Computed values

Crystal, Symmetry, Case, Method, Result
NbNi5Cu2Te2, "I4/mmm, No. 139", -, r2SCAN, formation energy from the elements -0.09 eV per atom
thallium tellurite (Tl2TeO3), "Pban, No. 50", -, "the study of doping limits (r2SCAN+rVV10, against HSE06's band edges)", n-type doping limit below the conduction band minimum 0.16 eV
Fe3Cd2B, "P4_132, No. 213", -, "r2SCAN, harmonic", "lowest Γ-point optical phonon frequency (r2SCAN, negative if imaginary) 61 cm⁻¹; r2SCAN maximum zone-center phonon frequency without the nonanalytic correction 487 cm⁻¹; lowest cell-doubling phonon frequency (r2SCAN, negative if imaginary) 51 cm⁻¹; r2SCAN imaginary soft-mode frequency (most negative value, 0 if none) 0 cm⁻¹; maximum phonon wavenumber at the r2SCAN level 492 cm⁻¹; average phonon frequency (r2SCAN) 200 cm⁻¹"
Al4BiSb3, I-42m, -, r2SCAN+rVV10, formation energy from the elements -0.17 eV per atom
Ru2TaIn(100) surface, "Fm-3m, No. 225", -, r2SCAN+rVV10, vacuum work function 3.71 eV
TlOCl, Pmmn, -, optB86b-vdW, magnetic moment per atom 0.00 μB per atom
CaRu2Ge2, I4/mmm, (001) surface, r2SCAN, specific surface energy 1.10 J/m^2
Ti29N35, "I4/m, No. 87", -, r2SCAN, shear modulus 178 GPa; modulus of elasticity in tension 432 GPa
Ni26Pt6Ge30BSb, "Pm, No. 6", -, r2SCAN, formation energy from the elements -0.28 eV per atom
Ba3SiO4(O2), C2/c, -, r2SCAN, formation energy from the elements -2.84 eV per atom
As3Se2, "R-3m, No. 166", -, vdW-DF-cx, formation energy from the elements -0.04 eV per atom
Ag2Cu2MgCdSi2Te8, "P1, No. 1", -, r2SCAN+rVV10, atomic volume 29.1 Å^3/atom
Mg11Zn4ScS16, "I4/mmm, No. 139", -, r2SCAN, ρ 3.23 g/cc; energy relative to competing phases 92 meV per atom; E_coh per atom 3.82 eV per atom; electronic density of states at the Fermi level N(EF) 0.06 per eV per atom
Zr14N19, "Cmcm, No. 63", -, r2SCAN, shear modulus 113 GPa; modulus of elasticity in tension 291 GPa
LaGaF, "R-3m, No. 166", -, r2SCAN+rVV10, bulk modulus 82 GPa
ReIr4, I4/m, (301) surface, r2SCAN, vacuum work function 4.96 eV